Calculated properties

Within HSE06, TlPS₂Se₂ (#5) is found to have a calculated smallest direct gap of 1.748 eV.
Within HSE06, β-HfMo2O8 (C2/c) (+3% uniaxial strain along [100], other dimensions held) is found to have a calculated smallest direct gap of 4.518 eV, an energy relative to the unstrained cell of 6.790 meV/atom and a uniaxial stress, positive in tension of 5.428 GPa.
Within MN15, CuZn2GaS4 (I-42m) is found to have a calculated smallest direct gap of 4.332 eV.
double perovskite La₂MgGeO₆ (at a pressure of 5 GPa) was studied in GW (G₀W₀@HSE06), where its calculated smallest direct gap equals 6.914 eV.
GaAl3As3Sb (P3m1) (+2.4% biaxial strain in the (0001) plane) was studied in HSE06, where its calculated smallest direct gap equals 0.730 eV, its energy relative to the unstrained cell equals 13.08 meV/atom and its mean in-plane stress, positive in tension equals 3.430 GPa.
Within HSE06, BaSr3O4 (Pm-3m) (-2% biaxial strain in the (001) plane) is found to have a calculated smallest direct gap of 3.703 eV, an energy relative to the unstrained cell of 8.745 meV/atom and a mean in-plane stress, positive in tension of -4.040 GPa.
Within PBEsol, Na₃AsS₄ (sodium tetrathioarsenate) (#217) is found to have a calculated smallest direct gap of 1.406 eV.
Within r²SCAN+D3(BJ), B4PAsSb2 (I-42m) (-1.5% biaxial strain in the (001) plane) is found to have a calculated smallest direct gap of 0.972 eV.